According to PBEsol, a neutral P vacancy (V_P) in SrAuP (Pmmm) (cell size N_atoms = 24) has a DOS near EF (about ±0.4 eV) of 0.268 states/eV per atom.

According to HSE06+D3(BJ), a neutral Se vacancy (V_Se) (site 3 of 9) in ordered PtSe1.8Te0.2 (P3m1) (cell size N_atoms = 45) has a DOS near EF (about ±0.4 eV) of 0.157 states/eV per atom.

According to PBEsol, Ti substituting for Hf (site 3 of 3) in Hf5N2 (P-1) (1 in 20) has a DOS near EF (about ±0.4 eV) of 0.587 states/eV per atom.

At the LDA level, a neutral C antisite on the B site (C_B) in CaPt2B2C (I4/mmm) (cell size N_atoms = 30) shows a DOS near EF (about ±0.4 eV) of 0.189 states/eV per atom.

According to PBEsol, a neutral Ti antisite on the Ta site (Ti_Ta) in Ti3TaWC5 (R3m) (cell size N_atoms = 40) has a DOS near EF (about ±0.4 eV) of 0.297 states/eV per atom.

At the r2SCAN+SOC level, Ti2WAl (Fm-3m) (remark: doubtful: the average over energy may be far from the value at the Fermi level itself, and can even change the other way) shows a DOS near EF (about ±0.4 eV) of 0.602 states/eV per atom.

According to SCAN+rVV10, a Nb-on-Hf substitution (Nb_Hf) in HfAuCu4 (F-43m) (1 of 4 replaced) has a DOS near EF (about ±0.4 eV) of 0.420 states/eV per atom.

At the HSE03+SOC level, hexagonal ZrO shows a DOS near EF (about ±0.4 eV) of 0.034 states/eV per atom.

At the optB88-vdW level, TiZr2TaSe8 (C2/m) shows a DOS near EF (about ±0.4 eV) of 0.387 states/eV per atom.

At the rVV10 level, a Se-on-Nb substitution (Se_Nb) in 2H-NbS2 (1 of 8 replaced) (remark: doubtful: the cells may differ in a second way, such as a distortion that only some of them made, so their differences needn't come from the stated change) shows a DOS near EF (about ±0.4 eV) of 0.577 states/eV per atom.

According to HSE06, SrNi2Sb2 (P4/nmm) has a DOS near EF (about ±0.4 eV) of 0.441 states/eV per atom.

At the r2SCAN-L level, a vanadium-on-Ni substitution in B2 NiAl (Pm-3m) (1 of 16 replaced) shows a DOS near EF (about ±0.4 eV) of 0.555 states/eV per atom.

At the LDA level, O substituting for C (next to 1 Al) in Y3AlC3 (Pmma) (1 in 12) shows a DOS near EF (about ±0.4 eV) of 0.319 states/eV per atom.

At the r2SCAN-L level, a Ti-on-Zr substitution (Ti_Zr) in Hf3Zr3In (P63/m) (1 of 12 replaced) shows a DOS near EF (about ±0.4 eV) of 1.024 states/eV per atom.

According to HSE06, a Cl-on-O substitution (Cl_O) in Ca3ZnO (R-3m) (1 of 7 replaced) has a DOS near EF (about ±0.4 eV) of 0.432 states/eV per atom.

According to PBEsol, a neutral O interstitial in GdNi2O4 (I41/a) (28-atom cell) has a DOS near EF (about ±0.4 eV) of 0.612 states/eV per atom, a spin polarization P close to the Fermi level of -38.92 %, a net magnetic moment of the simulation cell (spin only) of 32 Bohr magnetons and a largest local magnetic moment (spin contribution) of 6.855 Bohr magnetons.

At the LDA level, TiAu2 (I4/mmm) shows a DOS near EF (about ±0.4 eV) of 0.799 states/eV per atom and a largest local magnetic moment (spin contribution) of 0.006 Bohr magnetons.

At the r2SCAN+rVV10 level, Fe3Co2Pd4Ni3 (Pmm2) shows a DOS near EF (about ±0.4 eV) of 0.590 states/eV per atom, a spin polarization P close to the Fermi level of -53.76 % and a largest local magnetic moment (spin contribution) of 3.388 Bohr magnetons.

According to r²SCAN, a Zn-on-In substitution (Zn_In) in RhPdCuIn (F-43m) (with 25% zinc) (remark: doubtful) has a DOS near EF (about ±0.4 eV) of 0.496 states/eV per atom.

At the r2SCAN+SOC level, a neutral Al interstitial (Al_i) in InAlPSb (P3m1) (cell size N_atoms = 36) shows a DOS near EF (about ±0.4 eV) of 0.209 states/eV per atom.

At the PBEsol level, ordered Hf0.4Zr0.6C (C2/m) shows a DOS near EF (about ±0.4 eV) of 0.153 states/eV per atom.

At the r²SCAN level, a neutral Al antisite on the N site (Al_N) (site 1 of 2) in Ti5Al2N3 (R-3m) (cell size N_atoms = 40) shows a DOS near EF (about ±0.4 eV) of 0.436 states/eV per atom.

At the HSE06 level, VTa2NbC4 (R3m) shows a DOS near EF (about ±0.4 eV) of 0.319 states/eV per atom.

At the optB88-vdW level, a neutral Se antisite on the S site (Se_S) (site 2 of 4) in Hf3TaS4Se4 (Cm) (cell size N_atoms = 24) shows a DOS near EF (about ±0.4 eV) of 0.273 states/eV per atom.